AM05 gives Ge3C (P-3m1) a formation energy of 0.54 eV/atom.
PBEsol gives hexagonal La5Sn3 (P6_3/mcm) a formation energy of -0.70 eV/atom.
BLYP predicts that tetragonal Sr2TiNbO6 (P4/mmm) has a formation energy of -3.26 eV/atom.
PBEsol predicts that TiSiO4 (Cmmm) has a formation energy of -2.93 eV/atom.
MACE-MPA-0 (machine-learned potential) predicts that Li2TaNbO6 (R-3) has a formation energy of -2.74 eV/atom.
MACE-MPA-0 (machine-learned potential) predicts that orthorhombic CuSb4 (Ccce) has a formation energy of 0.14 eV/atom.
r²SCAN+D3(BJ) gives trigonal Sn3S2Se4 (P-3m1) (P-3m1 chemical order, 33% hetero-pairs) a formation energy of -0.48 eV/atom.
r2SCAN gives tetragonal Pb2ZrTiO6 (I4mm) a formation energy of -2.66 eV/atom.
PET-OMat-S (machine-learned potential) predicts that tetragonal CsRe2P2 (I4/mmm) has a formation energy of -0.21 eV/atom.
TPSS gives trigonal HfSiC2 (P3m1) (remark: doubtful: it includes the strain energy of another functional's geometry) a formation energy of -0.16 eV/atom.
RPBE predicts that CdHgSSe (P3m1) has a formation energy of -0.46 eV/atom.
PET-OMat-S (machine-learned potential) predicts that rhombohedral HSbTe3 (R-3) has a formation energy of 0.21 eV/atom.